CrFeGaV (F-43m, cubic) was studied in DFT-r2SCAN, where its atomic volume equals 13 Å^3/atom.

Co3O8Te (C2/m, monoclinic) was studied in r2SCAN+U+rVV10, where its atomic volume equals 11 Å^3/atom.

Within r2SCAN+rVV10, Ba4IrPd (C2/c, monoclinic) is found to have an atomic volume of 42 Å^3/atom.

Within r2SCAN+U, CoFeO6Y2 (C2/m, monoclinic) is found to have an atomic volume of 11 Å^3/atom.

Within r2SCAN+rVV10, Cl4I3Rb8 (C2/m, monoclinic) is found to have an atomic volume of 45 Å^3/atom.

Within r2SCAN+U, Cu3O4Ti (C2/m, monoclinic) is found to have an atomic volume of 12 Å^3/atom.

P3Sr5 (P6_3/mcm, hexagonal) was studied in r2SCAN+rVV10, where its atomic volume equals 30 Å^3/atom.

Co3FeMgO8 (C2/m, monoclinic) was studied in r2SCAN+U, where its atomic volume equals 10 Å^3/atom.

Within DFT-r2SCAN, Al4Fe5Si (P4/mmm, tetragonal) is found to have an atomic volume of 12 Å^3/atom.

PtSiZr4 (P4/mcc, tetragonal) was studied in DFT-r2SCAN, where its atomic volume equals 20 Å^3/atom.

Br2Ce2Ge (R-3m, rhombohedral) was studied in r2SCAN+rVV10, where its atomic volume equals 32 Å^3/atom.

Within DFT-r2SCAN, Cu2LaO2PuSe2 (P4mm, tetragonal) is found to have an atomic volume of 18 Å^3/atom.

Sr4AsS2 (Cmcm) was studied in r2SCAN+rVV10, where its atomic volume equals 31 Å^3/atom.

La2Sc2Ge2N (I4/mmm) was studied in DFT-r2SCAN, where its atomic volume equals 22 Å^3/atom.

Within DFT-r2SCAN, CaO10V4 (Pmm2, orthorhombic) is found to have an atomic volume of 13 Å^3/atom.

Within r2SCAN+rVV10, Ba4PRh (C2/m, monoclinic) is found to have an atomic volume of 46 Å^3/atom.